Formula & Space group & Theory & Remark & Surface energy [J/m2] \\
\hline
trigonal In2GeTeSe (10-18) surface & P3m1 & r²SCAN+rVV10 & may be polar & 0.6 \\
tetragonal SnGe20Si11 (111) surface & I-42m & r2SCAN & may be polar & 1.3 \\